DFT results

Within vdW-DF3-opt2, Ca3Fe2Si3O12 (Ia-3d) is found to have a bulk modulus of 146 GPa. In the lab, it shows a bulk modulus of 159 GPa (andradite (garnet), single crystal, single-crystal X-ray diffraction).

rhodochrosite (manganous carbonate) was studied in PBE, where its calculated least direct gap equals 2.49 eV.

Within DD-RSH-CAM with spin-orbit coupling, alpha-Sb5O7I (using the r2SCAN-rVV10 relaxed structure) is found to have a calculated least direct gap of 3.97 eV. Experimentally, it has an optical gap of 3.3 eV (2MC, single crystal, 298 K, optical absorption edge).

U3Si (I4/mcm) was studied in PBE0, where its energy of formation equals -0.3 eV per atom. As measured, it has a formation enthalpy of -22 kcal/mol (298 K).